compound  symmetry  case  functional  remark  result  expt.
Fe9Al8In4  P1, No. 1  -  PET-OMat-S (machine-learned potential)  -  formation energy from the elements -0.13 eV per atom  -
Ga5PAs3Sb  Cm, No. 8  -  DFT (PBEsol)  -  average electron effective mass 0.03 m_0  -
AlBN2  C222, No. 21  under +3% of biaxial strain in the (110) plane ({100} on the underlying cubic axes)  DFT-LDA  -  computed largest eigenvalue gap in the neighborhood of the Fermi level 2.318 eV; computed E_gap (HOMO-LUMO) 2.318 eV  -
Rb2PdHg2Cl8  C2/m, No. 12  sulfur replacing chlorine (1-fold site), 1 in 16  hybrid DFT (HSE06)  -  lattice parameter a 11.85 Å; lattice parameter b 7.057 Å; cell length c 10.19 Å; avg. dopant–NN distance 2.305 Å; relative variation of the volume per atom 0.285 %  -
Mg3ZnO4  Cm  (010) surface, 6.6 Å film  r2SCAN+D3(BJ)  -  ionisation energy 5.72 eV  -
MoIr3  P6_3/mmc, No. 194  tantalum replacing molybdenum, 1 in 6  hybrid DFT (HSE06)  -  electronic density of states near the Fermi level (within about 0.4 eV) 0.447 states/eV per atom  -
Nb3Ir  Pm-3n, No. 223  rhodium replacing niobium, 1 in 24  DFT (PBEsol)  -  substitution energy E_sub 0.10 eV  -
Bi2In3SbTe9  Cm  sheet, 2 layers  r2SCAN+D3(BJ)  doubtful  electron affinity (EA) 5.04 eV  -
Si4C3Ge  Pmn2_1, No. 31  arsenic replacing carbon (site 1 of 3), 1 in 12  DFT (PBEsol)  -  substitution energy E_sub 2.39 eV  -
MoTe2  P-6m2  sheet, 1 layer  DFT-LDA  -  ionisation energy 5.09 eV  MoTe2 (P63/mmc): ionisation energy 4.9 eV ((0001) face, photoemission)
Nb3Mo5CN7  Pm, No. 6  neutral niobium antisite on the molybdenum site (site 2 of 5), 32-atom cell, from the pure elements  r2SCAN+SOC  doubtful: it includes the strain energy of another functional's geometry  formation enthalpy -1.36 eV  -
layered perovskite Sr2RuO4  I4/mmm  H substituting for O (next to 1 Ru), 1 in 20  DFT (PBEsol)  -  substitution energy E_sub 3.12 eV  -
CoTeS  -  sheet  DFT-LDA  doubtful  E_vac − E_F 4.55 eV  -
Mg2CdHg5Se2Te6  P1, No. 1  -  PET-MAD-S 1.6+D3(BJ) (machine-learned potential)  -  transverse sound velocity v_t of the polycrystalline aggregate 1.325 km/s; Θ_D (elastic) 138.8 K  -
MgAu5Cu4  P4/mmm, No. 123  neutral magnesium vacancy, 40-atom cell  r2SCAN+SOC  -  electronic density of states near the Fermi level (within about 0.4 eV) 0.291 states/eV per atom  -
HCoOCl  P6_3mc, No. 186  -  r2SCAN+rVV10  -  net spin moment 0.75 μB/atom  -